Computed values

Within GGA-PBEsol, V on In's site in zinc-blende InP [F-43m] (neutral, 2 unpaired electrons) is found to have a distance from V to P (the 4 nearest P) of 2.37 Å and a stretching force constant between V and P (the 4 nearest P) of 6.4 eV/Å².